Calculated properties

formula & functional & remark & intrinsic activation energy of the surface step, from the adsorbed reactant [eV] \\
\hline
reaction Rh(C2H4)2(Cp)* → Rh(cyclo[CCHCHCHCH])(C2H4)2* + H* on Rh(111) & RPBE//rev-vdW-DF2 & the reactant is unbound in this method, so this means little & 0.58 \\
O-transfer step from adsorbed OBO to the Ru(10$\bar{1}$5) surface, OBO* → BO* + O* & optB88-vdW//rev-vdW-DF2 & the same calculation in rev-vdW-DF2 missed its lab check & 1.13 \\